Simulation summary

formula & space group & functional & remark & highest zone-center phonon frequency [cm⁻¹] \\
\hline
Ti5Mo3 & Pmm2 & PET-OMat-S (machine-learned potential) & without LO-TO splitting & 254 \\